Calculated properties

We ran r2SCAN on HSE06 geometries on oxygen-site sulfur (SO) in α-quartz germania (charge +1, spin 1/2, about C1 symmetry, nucleus: S with 2 Ge at 2.26 to 2.28 Å, part of the defect and with the most spin) (remark: a lower, rearranged state exists) and found that its ³³S nuclear quadrupole coupling constant is -24.2 MHz and its spin-up minus spin-down electron count in the atom's Voronoi cell is 0.782 electrons.
We ran ωB97M-V//r2SCAN+rVV10 on the reaction AsH3(g) + Cl* → AsH2* + HCl(g) (exchange with a surface group; the molecule's H atom bonds to the surface group's Cl atom, and the rest of the molecule stays on the surface) at a surface Ga atom on otherwise bare GaAs(111)A-(2 × 2) surface (next to an H-covered As atom, in-plane cell area 1.66 nm²) (remark: not checked against measurements) and found that its Ea (relative to the adsorbed state) is 1.50 eV, its apparent barrier referenced to separated reactants is 0.95 eV, its reverse reaction barrier relative to the adsorbed product state is 0.36 eV and its energetic span δE, max(Ej − Ei) with state j after state i, desorption included is 1.59 eV.
When the etch step (*O)2TiF2 + HF(g) + H2O(g) → (*O)TiF3 + *OH + H2O(g) (HF breaking the Ti-O back bond, with H2O as the proton's relay; once the site has reacted with 1 HF; Ti in place of the reacting Si atom; the site also has a dative bond to *OH) on α-cristobalite SiO2 cut along the (101) plane and hydroxylated to 4.9 Q³ Si–OH groups per nm² (1.63 nm² surface cell) is calculated with HSE06-D3(BJ)//r2SCAN+rVV10 with a ωB97M-V cluster correction (remark: not checked against measurements; the path runs on past a lower adduct), the energy of the separated products relative to the separated reactants is -0.38 eV, the relative energy of the adsorbed product state (separated reactants = 0) is -0.84 eV and the desorption energy of the gas-phase product is 0.46 eV.
We ran PBEsol+SOC + Landauer transport on the asymmetric 61.9° grain boundary (1 -5 5)/(-7 -1 1) (Σ17) in bcc Ta (remark: the same calculation in r2SCAN missed its lab check; may depend on the cell's size; may not be converged) and found that its areal resistance is 0.725 fΩ m², its mean electron reflection probability for incidence from the (1 -5 5) grain is 55.6 %, its mean electron reflection probability for incidence from the (-7 -1 1) grain is 56.9 % and its area-normalised Landauer conductance, G/A is 0.7758 ×10¹⁵ S/m².
When gaseous ZrOF2 (name: difluorooxozirconium) is calculated with binary-encounter-Bethe (BEB) theory on G0W0 levels//ωB97X-D3(BJ) (remark: not checked against measurements), the Maxwellian electron-impact ionization rate coefficient at Te = 2 eV is 9.2e-17 m³/s, the Maxwellian electron-impact ionization rate coefficient at Te = 3 eV is 9.8e-16 m³/s, the Maxwellian electron-impact ionization rate coefficient at Te = 5 eV is 7.7e-15 m³/s and the Maxwellian electron-impact ionization rate coefficient at Te = 10 eV is 4.6e-14 m³/s.
We ran r2SCAN+rVV10 on a bilayer of GaSe-type GaInSe2 (Se-In-Ga-Se from the bottom) on GaSe-type GaInSe2 (Se-Ga-In-Se from the bottom) with its upper layer shifted 7/12 of the cell's long diagonal from AbbA AccA stacking (sites lettered from the bottom, anions in capitals, AbbA BaaB is at 1/3) (remark: not checked against measurements) and found that its E − E(AbbA BaaB) is 11.69 meV per unit cell and its vertical separation between the closest atomic planes of neighboring layers is 3.260 Å.
We ran binary-encounter-Bethe (BEB) theory on Hartree-Fock orbitals with an ωB97M-V threshold on gaseous Ru(C6H6) (name: (benzene)ruthenium) (remark: not checked against measurements) and found that its Maxwellian electron-impact ionization rate coefficient at Te = 2 eV is 2.5e-15 m³/s.
When Li on Zn's site next to interstitial F in InGaZnO4 (space group P2/m) (with its cations ordered, net spin 3 μB at charge +1 and 2 μB at charge 0, in a metastable form at charge 0) is calculated with HSE06 + one-dimensional multiphonon theory (remark: the same atoms are lower as another defect; from an extrapolated curve; such values missed their lab check badly, and real capture can be far faster), the hole capture cross section by direct multiphonon emission at 300 K for the defect in charge state 0 is 4.4e-16 cm², the hole capture cross section by direct multiphonon emission at 150 K for the defect in charge state 0 is 1.1e-16 cm², the hole capture cross section by direct multiphonon emission at 450 K for the defect in charge state 0 is 8.6e-16 cm², the hole capture coefficient Cp at 300 K by direct multiphonon capture, initial charge state 0 is 3.6e-09 cm³/s and the apparent activation energy Eσ for hole capture at charge 0, from the cross-section near 300 K is 0.05 eV.
We ran LAK ΔSCF on r2SCAN geometries on the O atom (of those within 4 Å) whose 1s level changes most at an O vacancy holding one H (charge +1) in a-InZnO (In:Zn = 1:2) (remark: not checked against measurements; a learned potential made the glass; without the cell's charged background, about 0.2 eV higher per unit of positive charge; some sites include a lasting rearrangement of the glass) and found that its avg. ΔBE(O 1s) (21 sites, vs. mean O BE of the defect-free film) is 0.06 eV, its O 1s binding energy minus its mean over O atoms in the defect-free film, lowest of 21 sites is -0.89 eV, its XPS binding-energy shift of O 1s from the oxygen average in the defect-free film (highest value among 21 sites) is 0.38 eV, its mean O 1s binding-energy shift of the 4 sites coordinated by 2 In and 1 Zn, referenced to the mean for O in the defect-free film is -0.15 eV, its mean O 1s binding-energy shift of the 7 sites coordinated by 2 In and 2 Zn, referenced to the mean for O in the defect-free film is 0.07 eV and its mean O 1s binding-energy shift of the 5 sites coordinated by 1 In and 3 Zn, referenced to the mean for O in the defect-free film is 0.22 eV.
When Mo(CO)2* → Mo(CO)* + CO* on the Mo/Si-terminated tetragonal MoSi2(110) surface is calculated with harmonic transition-state theory on rev-vdW-DF2 (remark: this method missed its lab check on barriers), the log10 k_fwd (s⁻¹) at 200 °C is 5.1, the log10 k_fwd (s⁻¹) at 300 °C is 6.5, the log10 k_fwd (s⁻¹) at 400 °C is 7.5 and the log10 kb (s⁻¹ per site, unit coverages) at 300 °C is 10.2.
When a C atom (in C4H14N2OZr; bonded to 3 H and N; one of 4 alike) of the adsorbed product of the step O-Zr(NMe2)3* + H2O → O-Zr(NMe2)2(OH)* + HNMe2 (earlier: Zr(NMe2)4 binds at O-H and loses NMe2 as HNMe2) on amorphous Ta2O5 with a surface OH density of 4.7 nm⁻² (adsorbed at an areal density of 0.79/nm²) is calculated with HSE06 ΔSCF on r2SCAN+rVV10 geometries (remark: its lab check passed, but had no case like this; one small patch, and a learned potential made the glass; the surface is metastable, as it has a lower form; one NMe2 had taken a further hydrogen beforehand, which the equation doesn't show; the product may have lower forms), the C 1s core ionization energy (relative to the vacuum level of the surface with no adsorbate, calibrated using one experimental peak) is 290.65 eV.
We ran harmonic transition-state theory on RPBE//rev-vdW-DF2 on the cyclo[CH2CH2CH2CH2CH2CH]* → cyclo[CH2CH2CH2CH2CHCH]* + H* step on C54-TiSi2(131) (Si/Ti termination, axes a < b < c) and found that its log10 k_fwd (s⁻¹) at 200 °C is 5.5, its log10 k_fwd (s⁻¹) at 300 °C is 7.0, its log10 k_fwd (s⁻¹) at 400 °C is 8.0 and its log10 kb (s⁻¹ per site, unit coverages) at 300 °C is 10.9.
When a Ga atom (bonded to 4 O and 1 H; to 5 O without the defect; 1.77 Å from the defect) at an O vacancy holding two H (charge +2; as one H on metal and a hydroxyl; the missing O was bonded to 1 In and 2 Ga; nearest metals Ga at 1.8 Å, Ga at 2.0 Å, In at 2.6 Å, In at 3.3 Å and In at 3.3 Å) in amorphous In-Ga oxide (In:Ga = 2:1) is calculated with HSE06 on r2SCAN geometries (remark: such values missed their lab check; a learned potential made the glass; includes a lasting rearrangement of the glass), the C_Q(⁷¹Ga) is 12.8 MHz.
We ran HSE06 on r2SCAN geometries on an In atom (bonded to 5 O; 3.83 Å from the defect) at an O vacancy holding one H (charge +1; as H on metal; the missing O was bonded to 2 In and 2 Zn; nearest metals In at 1.9 Å, Zn at 2.0 Å, Zn at 2.4 Å, In at 2.6 Å and Ga at 3.5 Å) in amorphous In-Ga-Zn oxide (In:Ga:Zn = 5:1:3) (remark: such values missed their lab check, which had only other elements; a learned potential made the glass) and found that its C_Q (e²qQ/h) of ¹¹⁵In is 286 MHz.
We ran B2GP-PLYP-D3(BJ)//ωB97X-D3(BJ) on the gas-phase ion-pair formation e⁻ + La(OH)(OEt)2 → La(OEt)2⁺ + OH⁻ + e⁻ (remark: not checked against measurements) and found that its thermochemical onset at 0 K is 8.11 eV.
We ran DD-r2SCAN on an arsenic-vacancy complex (VGe–AsGe) in diamond-cubic germanium (space group Fd-3m, no. 227) (total magnetic moment 1 μB for q = 0 and 0 μB for q = -1) (remark: the spin is unsure; depends on the cell's size; such values missed their lab check) and found that its energy released on relaxing charge state 0 from the equilibrium geometry of charge state -1 to its own is 0.05 eV, its Huang-Rhys parameter for charge state 0, from the relaxed geometry of charge state -1 is 5.1, its effective vibrational energy ħΩ of the charge 0 state along the 0/-1 configuration coordinate is 11 meV, its energy released on relaxing charge state -1 from the equilibrium geometry of charge state 0 to its own is 0.09 eV, its Huang-Rhys parameter for charge state -1, from the relaxed geometry of charge state 0 is 7.1 and its effective vibrational energy ħΩ of the charge -1 state along the 0/-1 configuration coordinate is 12 meV.
When an indium–gold defect pair (InSi–AuSi) in diamond cubic silicon (space group Fd-3m, no. 227) (lowest-energy configuration for each charge state) is calculated with DD-r2SCAN, the minimum eigenvalue of the elastic dipole tensor P(q = -1), electron chemical potential at the VBM (positive for a defect that expands the host) is -0.8 eV, the intermediate principal component of the defect elastic dipole in charge state -1, Fermi energy at the valence-band maximum, positive for a defect that expands the host is 9.0 eV and the P_max(q = -1, EF = E_VBM), largest eigenvalue of the elastic dipole tensor (positive = expansion) is 17.4 eV.
We ran DFT-HSE06 on V_Si near the SiO2/4H-SiC(1-100) interface (at a depth of 1.9 Å in the 4H-SiC from interface 1, site bound to 4 C) (remark: one site in one model; shallow levels aren't counted; the defect moves or rebonds away from this site; its rebonding leaves an atom further out short of a bond; a broken-symmetry spin state) and found that its thermodynamically stable charge state with EF at the 4H-SiC valence band maximum is 2 e and its stable charge state at the CBM of 4H-SiC is -3 e.
When an O atom (bonded to 2 Ga and 1 Zn; 2.95 Å from the defect) at an O vacancy holding two H (charge 0; as two H on metals; the missing O was bonded to 3 Ga; nearest metals Ga at 1.8 Å, Ga at 2.1 Å, Ga at 2.2 Å, Ga at 3.1 Å and Zn at 3.4 Å) in a-GaZnO (Ga:Zn = 5:1) is calculated with HSE06 on r2SCAN geometries (remark: such values missed their lab check; a learned potential made the glass), the nuclear quadrupole coupling constant C_Q of ¹⁷O is 6.31 MHz.
We ran r2SCAN + a Boltzmann size-effect model on D1a WNi4 ((101) surface orientation, in-plane transport direction orthogonal to [11-1], no grain boundaries, purely diffuse surface scattering) (remark: not checked against measurements; its bulk resistivity comes from a calculation that missed its lab check) and found that its line resistivity at 295 K (5 nm CD, aspect ratio 1) is 60.3 μΩ cm, its line resistivity at 295 K (10 nm CD, aspect ratio 1) is 45.4 μΩ cm and its line resistivity at 295 K (20 nm CD, aspect ratio 1) is 37.9 μΩ cm.
We ran optB86b-vdW on a bilayer of GaSe-type Ga2SSe (S-Ga-Ga-Se from the bottom) in AbbA BccB stacking (sites lettered from the bottom, anions in capitals) (remark: not checked against measurements) and found that its VB edge position relative to E_vac on the upper side is -5.617 eV and its conduction band edge Ec relative to the vacuum level on the upper side is -3.946 eV.
We ran HSE06 on r2SCAN geometries on an O atom (neighbours Ga at 1.85 Å (which has 4 O), Ga at 1.88 Å (4 O), Ga at 1.98 Å (4 O); 5.57 Å from the defect) at an O vacancy (charge +1; the missing O was bonded to 3 Ga; nearest metals Ga at 1.9 Å, Ga at 2.2 Å, Ga at 3.1 Å, Ga at 3.1 Å and Ga at 3.2 Å) in amorphous Ga2O3 (a-Ga2O3) (remark: a learned potential made the glass; this form is never the stable one in HSE06) and found that its site-projected s spin magnetisation (PAW sphere) is 0.017 electrons and its α minus β p-electron population in the atom's PAW sphere is 0.070 electrons.
We ran transition-state theory on r2SCAN+rVV10 on the reaction Si-O + CH3OH → Si-OCH3 + H-O of one molecule with one Si-O bond in organosilicate glass (SiCOH) with one methyl group to each Si (modelled as Si22C22O33H66) (at one 1.62 Å bond picked as typical, with the attacked Si bonded to 3 O and 1 C, and the leaving O to 2 Si at an angle of 132° to the bond) (remark: not checked against measurements; the glass is a bond-switching model; no tunnelling or back reaction) and found that its common logarithm of the preexponential factor A in s⁻¹ (T = 900 °C, zero-point contribution included) is 12.6.
We ran LAK on r2SCAN geometries on a hydroxyl's H at an O vacancy holding two H (charge +2) in amorphous indium gallium zinc oxide with an atomic ratio of In:Ga:Zn = 2:1:2 (remark: such values missed their lab check, which had only other elements; a learned potential made the glass; some sites aren't minima in HSE06; some sites include a lasting rearrangement of the glass) and found that its mean magnitude of the ²H quadrupolar coupling constant C_Q over 7 sites is 0.220 MHz, its smallest absolute ²H quadrupole coupling constant C_Q among 7 sites is 0.149 MHz, its maximum magnitude of the ²H quadrupolar coupling constant C_Q over 7 sites is 0.274 MHz and its standard deviation (1σ) of the magnitude of the ²H quadrupolar coupling constant C_Q over 7 sites is 0.046 MHz.